First-principles data

Compound  Symmetry  Case  Method  Remark  Result
Ga2AlIn3N3Sb3  P31m  -  r2SCAN  -  ρ_calc 5.862 g/cm³; avg. NN distance rNN 2.178 angstrom; lattice parameter along the a axis 6.755 angstrom; c 6.581 angstrom; avg. NN distance at the N site (4 neighbors) 2.216 angstrom
W2Zr2N3  C2/m  -  r2SCAN  -  lattice parameter along the a axis 10.80 angstrom; unit-cell parameter b 3.088 angstrom; c 5.481 angstrom; ρ_calc 11.35 g/cm³; avg. NN distance rNN 2.176 angstrom; β (conventional cell) 108.6 degrees
Y5Cu4Ga  P4/mmm  +1.2% uniaxial strain along [001]  PET-MAD-S 1.6 (machine-learned potential)  -  energy relative to the unstrained structure 0.785 meV per atom; σ (uniaxial, tension positive) 0.970 GPa
SnNiV6  Pm-3  -  r2SCAN  doubtful: it includes the strain energy of another functional's geometry  heat of formation 0.0 eV per atom